Calculated properties

crystal, space group, case, theory, computed band gap [eV]
Sr-Au-Ag compound Sr2Au3Ag4, Fmmm, lattice parameters set to Sr2Pd3Ag4 values, r²SCAN, 0.0